First-principles data

Within DFT-r2SCAN, a neutral Ag-on-As antisite (site 1 of 2) in Ba8AgAs5 in I-4 (28-atom cell) (remark: doubtful: the moment doesn't fit the electron count, so bands are partly filled on this k-mesh) is found to have a net μ_spin per cell of 1 Bohr magnetons and a maximum local spin moment of 0.102 Bohr magnetons.

Within SCAN+rVV10, the Ag1 La2 Mg4 Pt1(110) surface in #38 (3.9 Å thin film) is found to have an electronic DOS in a window of about ±0.2 eV centered on the Fermi energy of 0.852 states/eV per atom.

As1 Ga1 Na1 in #12 was studied in DFT-HSE06, where its calculated band-gap energy equals 0.64 eV.

Within MVS, an isolated sheet of S4 Sn1 Ta1 in #11 (number of layers: 1) (remark: doubtful) is found to have an electronic DOS in a window of about ±0.2 eV centered on the Fermi energy of 0.209 states/eV per atom.

A neutral ruthenium vacancy defect (11-fold site) in P4 Ru6 Y1 in #187 (33 atoms/cell) was studied in HSE12s, where its electronic DOS in a window of about ±0.4 eV centered on the Fermi energy equals 0.346 states/eV per atom.

the Ni1 Pd2 Sc4 Zn1(11-20) surface in #166 (4.6 Å thin film) was studied in DFT-HSE06, where its electronic DOS in a window of about ±0.2 eV centered on the Fermi energy equals 0.754 states/eV per atom.

Ag5 Cu1 in #123 was studied in PET-OMat-S (machine-learned potential), where its elastic stiffness constant C44 equals 40.14 GPa, its isotropic Poisson ratio (VRH) equals 0.393, its polycrystalline longitudinal sound velocity equals 3.483 km/s, its transverse elastic wave velocity in the polycrystal equals 1.465 km/s and its Debye temperature (elastic) equals 192.5 K.

Within r2SCAN+D3(BJ), substitutional phosphorus on the sulfur site (site 2 of 5) in Mo1 S5 Te1 W2 in #156 (substituted fraction x = 1/20) is found to have a substitutional energy of 1.65 eV.

Cs2 Po2 Zn1 in #15 was studied in DFT-r2SCAN, where its lattice parameter a equals 10.91 Å, its cell length b equals 15.64 Å and its cell parameter along the c axis equals 7.393 Å.

Within DFT-r2SCAN, a neutral silicon vacancy defect (site 4 of 4) in C1 Ge1 Si2 in #26 (32 atoms/cell) is found to have a maximum displacement of a host atom from its unrelaxed position of 0.431 Å.

A neutral O vacancy (site 3 of 6) in ZrTiGe4O12 in C2 (36-atom cell) was studied in DFT-HSE06, where its average outward displacement of the defect's nearest neighbors equals -0.044 Å and its maximum displacement of a host atom from its unrelaxed position equals 0.374 Å.

Cr3Si-type trimolybdenum silicide was studied in SCAN, where its electronic DOS in a window of about ±0.4 eV centered on the Fermi energy equals 0.455 states/eV per atom.

A (010)-oriented film of Cr1 Pt5 (approx. thickness 12 Å, Ni instead of the outermost Pt) was studied in PBEsol+SOC, where its electronic DOS in a window of about ±0.2 eV centered on the Fermi energy equals 1.354 states/eV per atom, its maximum local spin moment equals 2.166 Bohr magnetons and its magnitude of the largest atomic orbital magnetic moment equals 0.065 Bohr magnetons.

A neutral copper vacancy defect (next to 2 Cu and 10 Ni) in Cu3 Ni8 in #12 (33 atoms/cell) was studied in HSE03, where its net μ_spin per cell equals 19.92 Bohr magnetons and its maximum local spin moment equals 1.021 Bohr magnetons.

Within DFT-HSE06, molybdenum mononitride in #194 is found to have an electronic DOS in a window of about ±0.4 eV centered on the Fermi energy of 0.299 states/eV per atom.

Within vdW-DF2, substitutional oxygen on the sulfur site (2-fold site) in Ge1 Pd1 S2 Se1 in #12 (substituted fraction x = 1/12) (remark: doubtful: it includes the strain energy of another functional's geometry) is found to have a substitutional energy of -1.33 eV.

the lithium oxide(001) surface in #136 (13.8 Å thin film) was studied in DFT-r2SCAN, where its valence band maximum below the vacuum level equals 5.05 eV.

Within DFT-r2SCAN, the C1 Cl2 Eu2 N2(100) surface in #12 (4.7 Å thin film) is found to have a surface formation energy of 0.67 J/m².

Within DFT-r2SCAN, C substituting for O (site 1 of 3) in B-V2O5 in C2/c (10% C) is found to have a net μ_spin per cell of 2 Bohr magnetons and a maximum local spin moment of 0.865 Bohr magnetons.

Substitutional silicon on the antimony site in Ba1 In1 Sb1 in #62 (substituted fraction x = 1/8) was studied in optB86b-vdW, where its calculated electronic gap between occupied and empty levels equals 0.000 eV.

Within optB88-vdW, substitutional selenium on the phosphorus site (site 3 of 4) in Hf4 Ni3 P8 in #115 (12.5% Se-doped) is found to have an electronic DOS in a window of about ±0.4 eV centered on the Fermi energy of 0.392 states/eV per atom.

Within DFT-r2SCAN, Hg substituting for In (9-fold site) in Y3PtIn5 in P31m (1 in 15) is found to have an electronic DOS in a window of about ±0.4 eV centered on the Fermi energy of 0.298 states/eV per atom.

Within DFT (LDA), substitutional chromium on the zinc site in CZTS in #121 (substituted fraction x = 1/5) (remark: doubtful: it includes the strain energy of another functional's geometry) is found to have a substitutional energy of 1.57 eV.

Within DFT-HSE06, the Be1 Br3 Tl1(001) surface in #12 (10.8 Å thin film) is found to have a conduction band minimum below the vacuum level of 2.59 eV.